crystal; space group; system; functional; result
Ti2Ge3B2O13; C2; -; PBE; calculated smallest direct band-gap energy E_g,dir 4.02 eV
LuCoAl2; Cmcm; -; r2SCAN; "modulus of rigidity (G) 58 GPa; Young's modulus E 148 GPa"
TiPt2; Cmmm; -; PBE; magnetic moment 0.16 Bohr magnetons per atom
CaNi2Si; Pmma; double counting: fixed, kelvin: 600; PBEsol+DMFT at 600 K with a fixed double counting, paramagnetic; "gap in the paramagnetic DMFT spectral function 0.0 eV; effective mass enhancement from dynamical mean-field theory 1.8; coefficient of the T-linear electronic heat capacity per formula unit in DMFT 28.9 mJ/(mol K²); max. long-lived local moment m_z (DMFT, PM phase) 0.3 μ_B; largest single-axis instantaneous local moment from dynamical mean-field theory 0.99 μ_B"